A (100) slab of Ag2Au8Cr (space group P-1, no. 2) (9.8 Å film) was studied in r²SCAN (remark: not the ground state), where its mean nearest-neighbour (NN) spacing equals 2.786 angstrom, its film thickness t from the outermost nuclear positions equals 8.927 angstrom and its shortest interatomic distance d_min equals 2.712 angstrom.

Within SevenNet-l3i5 (machine-learned potential), InTeS2 (space group R-3m) is found to have an enthalpy of formation of -0.32 eV/atom.

A neutral vacancy on the Zn sublattice (V_Zn) (next to 3 S and 1 Te) in Zn3HgSTe3 (space group P3m1, no. 156) (32-atom cell) was studied in r²SCAN, where its calculated largest gap near E_F equals 1.055 eV and its calculated highest occupied to lowest unoccupied eigenvalue gap equals 0.000 eV.

Within r2SCAN+D3(BJ), RbAgBr3 (space group I4/m) is found to have a density of states N(E) averaged over approximately E_F ± 0.4 eV of 0.236 states/eV per atom.

A (010) slab of Al2ZnNiIr2Zr3 (space group Amm2, no. 38) (6.1 Å film) was studied in r²SCAN, where its workfunction equals 3.74 eV.

A (100) slab of NbTi2C (space group C2/m, no. 12) (9.9 Å film) was studied in HSE06, where its workfunction equals 3.98 eV.

Within r²SCAN, Ru2YCP (space group C2/c, no. 15) is found to have a density of states N(E) averaged over approximately E_F ± 0.4 eV of 0.343 states/eV per atom.

Within r²SCAN, a (110) slab of PtRh3 (space group P4/mmm, no. 123) (3.8 Å film) is found to have a workfunction of 5.45 eV.

Substitutional Pb on the Sn site (Pb_Sn) in SnCaSr2Te4 (space group P2/m, no. 10) (1 in 4) was studied in GGA-PBEsol, where its calculated largest gap near E_F equals 1.604 eV and its calculated highest occupied to lowest unoccupied eigenvalue gap equals 1.604 eV.

Neutral antisite Ga on the Mg sublattice (Ga_Mg) (site 4 of 5) in SnGaMg14 (space group P4/mmm, no. 123) (32-atom cell, from the pure elements) was studied in HSE06 (remark: doubtful: it includes the strain energy of another functional's geometry), where its formation energy E_f equals -0.15 eV.

Within r2SCAN+rVV10, substitutional In on the Ta site (In_Ta) in TaAs (space group I4_1md, no. 109) (1 in 18) is found to have a substitution energy of 3.53 eV.

Within r2SCAN-L, CaIrO3 (space group Pnma) is found to have a density of states N(E) averaged over approximately E_F ± 0.4 eV of 0.611 states/eV per atom.

Within MACE-MPA-0 (machine-learned potential), neutral antisite Sc on the Cu sublattice (Sc_Cu) in Cu2NiSc3 (space group Cmmm, no. 65) (24-atom cell, from the pure elements) is found to have a formation energy E_f of 1.49 eV.

Ga4InAs2Sb3 (space group I-4m2, no. 119) was studied in GGA-PBEsol, where its volume per atom equals 27.2 A^3/atom.

Within LDA, GeSb3Se6 (space group P1) is found to have a density of states N(E) averaged over approximately E_F ± 0.4 eV of 0.484 states/eV per atom.

Neutral antisite Zn on the Sc sublattice (Zn_Sc) (8-fold site) in GaZn2PtSc4 (space group R-3m, no. 166) (32-atom cell) was studied in r²SCAN, where its mean outward relaxation of the nearest neighbours around the defect equals -0.078 angstrom and its maximum host-atom displacement equals 0.279 angstrom.

Within HSE06+D3(BJ), PtSeTe (space group P-3m1) is found to have a density of states N(E) averaged over approximately E_F ± 0.4 eV of 0.273 states/eV per atom.

Within GGA-PBEsol, substitutional Mo on the Sb site (Mo_Sb) in MnBa3Sb2O9 (space group P-3m1, no. 164) (1 in 4) is found to have a substitution energy of -1.74 eV.

Within r²SCAN, a (11-20) slab of InAsF6 (space group R-3, no. 148) (11.4 Å film) is found to have a mean nearest-neighbour (NN) spacing of 1.880 angstrom, a film thickness t from the outermost nuclear positions of 10.04 angstrom and a shortest interatomic distance d_min of 1.723 angstrom.

A sheet of HfTeSe4 (space group P2/m, no. 10) (3 layers) was studied in vdW-DF2 (remark: doubtful), where its orientationally averaged effective hole mass (harmonic average) equals 0.264 m_e.

Within GGA-PBEsol, substitutional Sc on the Ti site (Sc_Ti) in Cu4RhTi (space group F-43m, no. 216) (1 in 4) is found to have a density of states N(E) averaged over approximately E_F ± 0.4 eV of 0.646 states/eV per atom.

Within GGA-PBEsol, substitutional Zn on the Mo site (Zn_Mo) in Al5Mo (space group R-3c, no. 167) (12.5% Zn) is found to have a density of states N(E) averaged over approximately E_F ± 0.4 eV of 0.325 states/eV per atom.

Substitutional Cu on the Ge site (Cu_Ge) in La4GeAs2 (space group I-42d, no. 122) (1 in 4) was studied in LDA (remark: doubtful: it includes the strain energy of another functional's geometry), where its substitution energy equals 2.09 eV.

Within HSE03, Zr4SeS3 (space group C2, no. 5) is found to have a R at 589 nm of 48.20 %, a 589 nm refractive index of 3.261, an imaginary part of the refractive index at 589 nm of 2.651, a 193 nm refractive index of 2.404 and an imaginary part of the refractive index at 193 nm of 1.744.